## monoclinic CsAlTe2 (C2/c, No. 15)
DFT (r2SCAN) results
harmonic mean of the directional hole effective masses: 0.980 m_e

## NaInTe2 (P-3m1)
DFT (PBEsol) results
harmonic mean of the directional hole effective masses: 0.375 m_e
polycrystalline shear modulus in the Voigt-Reuss-Hill approximation: 15.01 GPa
isotropic Young's modulus in the Voigt–Reuss–Hill (VRH) scheme: 38.94 GPa
elastic stiffness constant C11: 61.57 GPa
elastic stiffness constant C12: 27.55 GPa

## cubic Cs6OTe2 (Fm-3m, No. 225)
DFT (PBEsol) results
harmonic mean of the directional hole effective masses: 0.523 m_e
polycrystalline shear modulus in the Voigt-Reuss-Hill approximation: 8.79 GPa
isotropic Young's modulus in the Voigt–Reuss–Hill (VRH) scheme: 21.61 GPa
elastic stiffness constant C11: 24.43 GPa
elastic stiffness constant C12: 7.76 GPa

## rhombohedral zinc metastannate (ZnSnO3) (R32, No. 155)
DFT (PBEsol) results
harmonic mean of the directional hole effective masses: 1.616 m_e
polycrystalline shear modulus in the Voigt-Reuss-Hill approximation: 56.14 GPa
isotropic Young's modulus in the Voigt–Reuss–Hill (VRH) scheme: 151.8 GPa
elastic stiffness constant C11: 273.5 GPa
elastic stiffness constant C12: 153.8 GPa

## trigonal Mg2Al2S3Te2 (P-3m1, No. 164)
HLE17 results
harmonic mean of the directional hole effective masses: 0.511 m_e

## ZrP2O6F2 (P-3m1)
TPSS results
remark: doubtful
harmonic mean of the directional hole effective masses: 2.230 m_e

## monoclinic In2Ga2TeS5 (Cm, No. 8)
r2SCAN+rVV10 results
harmonic mean of the directional hole effective masses: 0.479 m_e
mixing enthalpy with respect to Cmc21 InGaS3 and Cmc21 InGaTe3: 14.43 meV atom⁻¹

## rhombohedral BaIn2PbO6 (R-3, No. 148)
r2SCAN+rVV10 results
remark: doubtful
harmonic mean of the directional hole effective masses: 2.050 m_e

## cubic ZnY2O4 (Fd-3m, No. 227)
DFT (PBEsol) results
harmonic mean of the directional hole effective masses: 1.023 m_e
polycrystalline shear modulus in the Voigt-Reuss-Hill approximation: 63.28 GPa
isotropic Young's modulus in the Voigt–Reuss–Hill (VRH) scheme: 163.2 GPa
elastic stiffness constant C11: 206.8 GPa
elastic stiffness constant C12: 90.58 GPa

## tetragonal LaGa6AlN8 (P-42m, No. 111)
DFT (r2SCAN) results
harmonic mean of the directional hole effective masses: 1.275 m_e

## tetragonal NaBeP (P4/nmm, No. 129)
DFT (r2SCAN) results
harmonic mean of the directional hole effective masses: 0.387 m_e

## Cs2Ag2HfS4 (C222)
EV93 results
harmonic mean of the directional hole effective masses: 1.008 m_e

## tetragonal ZnTlInSnP4 (I-4, No. 82)
r2SCAN+rVV10 results
harmonic mean of the directional hole effective masses: 0.124 m_e
mixing enthalpy with respect to I-42m ZnIn2SnP4 and I-42m ZnTl2SnP4: 0.509 meV atom⁻¹

## rhombohedral In4Al3N7 (R3m, No. 160)
DFT (PBEsol) results
harmonic mean of the directional hole effective masses: 0.321 m_e
polycrystalline shear modulus in the Voigt-Reuss-Hill approximation: 67.77 GPa
isotropic Young's modulus in the Voigt–Reuss–Hill (VRH) scheme: 177.7 GPa
elastic stiffness constant C11: 260.8 GPa
elastic stiffness constant C12: 103.0 GPa

## monoclinic Sr3Al2As3P (C2, No. 5)
DFT (PBEsol) results
harmonic mean of the directional hole effective masses: 0.295 m_e
polycrystalline shear modulus in the Voigt-Reuss-Hill approximation: 29.81 GPa
isotropic Young's modulus in the Voigt–Reuss–Hill (VRH) scheme: 74.71 GPa
maximum zone-centre vibrational frequency of the computational cell: 387.3 cm⁻¹
mixing enthalpy with respect to C2/c Sr3Al2P4 and C2/c Sr3Al2As4: -6.777 meV atom⁻¹
Poisson's ratio from the Hill-averaged bulk and shear moduli: 0.253

## cubic MgZrIrTl (F-43m, No. 216)
DFT-LDA results
harmonic mean of the directional hole effective masses: 0.498 m_e

## rhombohedral ordered Cs0.5Li0.5H (R3m, No. 160)
DFT (PBEsol) results
harmonic mean of the directional hole effective masses: 0.825 m_e

## half-Heusler LiCaP
TASK results
remark: doubtful
harmonic mean of the directional hole effective masses: 2.455 m_e

## CsRbLi4AsP (Pmm2)
DFT (PBEsol) results
remark: doubtful
harmonic mean of the directional hole effective masses: 0.436 m_e

## MnHfF6 (R-3)
DFT (PBEsol) results
remark: doubtful
harmonic mean of the directional hole effective masses: 1.771 m_e

## rhombohedral HfOHI (R-3m, No. 166)
r2SCAN+D3(BJ) results
harmonic mean of the directional hole effective masses: 0.504 m_e

## orthorhombic Mg2Cd2HgSe5 (Imm2, No. 44)
DFT (PBEsol) results
harmonic mean of the directional hole effective masses: 0.255 m_e
polycrystalline shear modulus in the Voigt-Reuss-Hill approximation: 14.84 GPa
isotropic Young's modulus in the Voigt–Reuss–Hill (VRH) scheme: 40.48 GPa
Poisson's ratio from the Hill-averaged bulk and shear moduli: 0.364
longitudinal sound velocity vl (polycrystalline): 3.633 km/s

## Y2Ag2TeSe3 (Cm)
DFT (r2SCAN) results
harmonic mean of the directional hole effective masses: 0.459 m_e
maximum zone-centre vibrational frequency of the computational cell: 188.2 cm⁻¹
mixing enthalpy with respect to P-421m YAgSe2 and P-421m YAgTe2: 8.561 meV atom⁻¹

## rhombohedral Sn3PbO6 (R3, No. 146)
HLE17 results
harmonic mean of the directional hole effective masses: 1.113 m_e